RPBE predicts that diffusion of the pair of substitutional B and a vacancy on Si sites along the (211) twin boundary in C11b WSi2 (remark: not checked against measurements) has a segregation energy relative to the same defect in bulk WSi₂ (negative = favourable) of -1.59 eV.